1. Fe3Cu (Pm-3m): DFT (PBEsol) ν_H 0.291, isotropic aggregate V_P 5.680 km s⁻¹, speed of sound (shear waves, polycrystal) 3.085 km s⁻¹, Debye temperature derived from elastic moduli 462.6 K
2. MgNiO2 (R-3m), neutral O_i defect, periodic cell with 28 atoms: DFT (r2SCAN) computed max. energy gap near E_F 2.165 eV, computed HOMO-LUMO gap 2.165 eV
3. La3Sc (Imm2), (100)-oriented surface, d_slab = 5.4 Å: optB88-vdW (remark: doubtful: it includes the strain energy of another functional's geometry) surface energy 0.88 J m-2
4. Mo2GeSi3 (Amm2), In_Si defect (next to 3 Ge, 5 Mo and 2 Si), doped with 5.56% indium: DFT (PBEsol) DOS near E_F (about ±0.4 eV) 0.181 states/eV per atom
5. Ti3Co3SiGe2 (P-6): DFT (PBEsol) DOS near E_F (about ±0.4 eV) 0.783 states/eV per atom, spin polarization near the Fermi level 0.94 %, maximum local spin moment 0.064 μB
6. t-ZrO2, vanadium-for-zirconium substitution, sublattice concentration 1/8: r²SCAN+rVV10 net μ_spin per cell 1 μB, maximum local spin moment 0.971 μB
7. MgAl2H8 (P-3m1), 2D form, 1-layer slab: PBEsol+D3(BJ) electron affinity χ 3.16 eV
8. ZrTiC (R3m), (11-20)-oriented surface, d_slab = 6.4 Å: DFT (PBEsol) surface energy 2.79 J m-2
9. YTh3P8 (Pm), As_P defect (site 7 of 8), sublattice concentration 1/16: DFT (r2SCAN) substitution energy 0.03 eV
10. KCl, neutral V_K defect, supercell size: 32 atoms, chemical potential limit: Cl-rich: DFT (PBEsol) (remark: doubtful: it includes the strain energy of another functional's geometry) formation enthalpy 1.22 eV
11. MoPt2Si3 (Pmc21), neutral Pt vacancy (5-fold site), 24-atom cell: DFT (PBEsol) DOS near E_F (about ±0.4 eV) 0.211 states/eV per atom
12. MgBe3O4 (Cm), (010) surface, 4.3 Å film: DFT (PBE) mean nearest-neighbour distance 1.608 Å, extent of the slab's atomic coordinates along the surface normal 3.277 Å, shortest interatomic distance 1.518 Å